Simulation summary

At the PBEsol level, Pd migration by the interstitial mechanism in HfO2 [Pca21] (path: the lowest for long-range travel along one line, charge +2) (remark: not checked against measurements) shows a barrier height for migration of 2.09 eV.
According to RPBE, Al-vacancy-assisted migration of Al-site Si in Al (path: the lowest for long-range travel) has a barrier height for migration of 0.53 eV.
According to r2SCAN, Al hopping between interstitial positions in cubic HfN [Fm-3m] (remark: not checked against measurements) has a 3D migration barrier of 2.36 eV, an E_sol of Al at the highest saddle point (μ_Al = E_bulk) of 11.49 eV, a ΔE (true interstitial − most stable form, on a host atom's site) of 0.52 eV and a migration barrier for purely interstitial diffusion, without occupying a host lattice site of 1.84 eV.
According to RPBE, V_Rh at the fcc Rh(110) surface (ideal bulk termination) (remark: the same calculation in r2SCAN missed its lab check on pure metals' adatoms) has a migration barrier along [-110] of 1.09 eV, a sum of the formation and migration energies for diffusion along [-110] of 1.55 eV, a diffusion barrier E_m perpendicular to [-110] of 1.40 eV and a total diffusion barrier perpendicular to [-110] (formation energy plus migration barrier) of 1.86 eV.
According to RPBE on r2SCAN geometries, Au diffusion via vacancies in tetragonal Ti2N [P42/mnm] (substituting for Ti, as a complex with a vacant Ti site) (remark: not checked against measurements; activation energies built on it missed their lab check) has a migration energy along [001] of 2.19 eV, an upper-bound activation energy for migration in three dimensions of 2.52 eV and a maximum saddle-point energy of the dopant-moving jumps, with the lowest dopant–vacancy pair as zero of 0.82 eV.
At the r2SCAN level, B hopping between interstitial positions in anatase TiO2 (path: the lowest for long-range travel, charge +3) (remark: not checked against measurements) shows a barrier height for migration of 1.16 eV, a migration volume (positive if pressure raises the barrier) of 2.1 Å3, a strain derivative of the migration barrier for biaxial strain in the (001) plane (tensile positive) of -69 meV/%, a lower limit over orientations of the slope of hopping barrier versus tensile strain, uniaxial loading along [100] of -34 meV/% and an upper limit over orientations of the slope of hopping barrier versus tensile strain, uniaxial loading along [100] of -21 meV/%.
At the PBEsol on r2SCAN geometries level, Al diffusion via vacancies in cubic TaC [Fm-3m] (substituting for Ta, as a complex with a vacant Ta site) (remark: not checked against measurements; activation energies built on it missed their lab check) shows a 3D migration barrier of 5.23 eV and a maximum saddle-point energy of the dopant-moving jumps, with the lowest dopant–vacancy pair as zero of 2.24 eV.
According to RPBE on r2SCAN geometries, Au migration by the vacancy mechanism in RuAl [Pm-3m] (on Ru's site, paired with a vacancy of Ru) (remark: not checked against measurements; an upper bound; activation energies built on it missed their lab check) has a 3D migration barrier of 2.27 eV and a maximum saddle-point energy of the dopant-moving jumps, with the lowest dopant–vacancy pair as zero of 1.79 eV.